DFT results

Compound & Symmetry & Theory & Total magnetic moment per atom [μB/atom] \\
\hline
Li4CdP2 & R3m, No. 160 & r2SCAN+rVV10 & 0.00 \\
PbSiO4 & I4_1/amd, No. 141 & HSE06 & 0.00 \\
KAlS2 & Pna2_1, No. 33 & r2SCAN & 0.00 \\
NaY(O2)2 & Fddd, No. 70 & HSE06 & 0.00 \\
Sr2H2(BH4)I & R3m, No. 160 & r2SCAN & 0.00 \\
W2Si & I4/mcm, No. 140 & r2SCAN & 0.00 \\
SeOCl2 & Pmn2_1, No. 31 & r2SCAN & 0.00 \\
LaAgAu2In4 & P4/mmm, No. 123 & r2SCAN & 0.00 \\
cubic NaTaO3 & Pm-3m & rev-vdW-DF2 & 0.00 \\
KGaTe2 & I4/mcm & r2SCAN+rVV10 & 0.00 \\
LiCu3S2 & R3m, No. 160 & HSE06 & 0.00 \\
NaCuZrSe3 & Pnma & r2SCAN & 0.00 \\
Mn3As4 & C2/m, No. 12 & r2SCAN & 1.32 \\
CoNiBe2 & Fm-3m, No. 225 & r2SCAN & 0.00 \\
NbSbO4Cl2 & Pm, No. 6 & r2SCAN+rVV10 & 0.00 \\
HfOBr2 & Imm2, No. 44 & r2SCAN+rVV10 & 0.00 \\